DFT results

compound	space group	case	functional	largest single-site spin moment (m_max) [Bohr magnetons]
Co₂As₂O₇ (cobalt(II) pyroarsenate)	C2/m, no. 12	P = 15 GPa	r²SCAN	2.623